Relaxed structures from a DFT study of the reaction SiHCl3* → SiHCl2* + Cl* on Ru/Si-terminated CsCl-type RuSi(110) precovered with 3.1 PF3 per nm²

They can include metastable forms and reference structures, such as a clean host or a free molecule. Learned potentials proposed many of the starting structures, and made any amorphous part.

A slab (F9P3Ru32Si32), relaxed in rev-vdW-DF2 with the first 32 atoms held:
76
Lattice="10.1525 0 0 -3.3842 9.5719 0 0 0 25" pbc="T T F"
Ru 0.846 1.196 6
Si 3.384 1.196 6
Ru 5.922 1.196 6
Si 8.46 1.196 6
Si 0 3.59 6
Ru 2.538 3.59 6
Si 5.076 3.59 6
Ru 7.614 3.59 6
Ru -0.846 5.982 6
Si 1.692 5.982 6
Ru 4.23 5.982 6
Si 6.768 5.982 6
Si -1.692 8.375 6
Ru 0.846 8.375 6
Si 3.384 8.375 6
Ru 5.922 8.375 6
Si 0 0 8.072
Ru 2.538 0 8.072
Si 5.076 0 8.072
Ru 7.614 0 8.072
Ru -0.846 2.393 8.072
Si 1.692 2.393 8.072
Ru 4.23 2.393 8.072
Si 6.768 2.393 8.072
Si -1.692 4.786 8.072
Ru 0.846 4.786 8.072
Si 3.384 4.786 8.072
Ru 5.922 4.786 8.072
Ru -2.538 7.179 8.072
Si 0 7.179 8.072
Ru 2.538 7.179 8.072
Si 5.076 7.179 8.072
Ru 0.904 1.162 10.132
Ru 5.929 1.192 10.089
Ru 2.481 3.63 10.148
Ru 7.562 3.633 10.132
Ru -0.788 5.942 10.148
Ru 4.281 5.939 10.132
Ru 0.787 8.409 10.132
Ru 5.917 8.379 10.089
Si 3.401 1.214 10.165
Si 8.458 1.193 10.165
Si -0.017 3.565 10.174
Si 5.063 3.565 10.166
Si 1.71 6.007 10.177
Si 6.779 6.005 10.166
Si -1.711 8.355 10.167
Si 3.388 8.38 10.167
Ru 7.617 0.002 12.126
Ru 4.232 2.384 12.107
Ru 9.288 2.369 12.091
Ru 2.554 7.204 12.095
Ru 7.608 7.176 12.109
Si 1.674 2.387 12.214
Si 3.389 4.814 12.215
Si 8.46 4.767 12.214
Si 0.023 7.193 12.214
Si 5.107 0.006 12.267
Si 10.127 -0.001 12.273
Si 6.777 2.368 12.271
Ru 5.917 4.78 12.333
Si 5.072 7.209 12.269
Ru -0.852 9.57 12.333
Ru 0.847 4.782 12.363
P 5.897 4.742 14.55
P 0.82 4.776 14.581
P -0.85 9.541 14.551
F 5.178 3.542 15.285
F 0.081 3.61 15.341
F 7.259 4.692 15.35
F -1.835 8.563 15.305
F 0.462 9.166 15.342
F 2.184 1.284 15.354
F 2.18 4.726 15.383
F 5.228 5.917 15.363
F 0.167 5.984 15.363
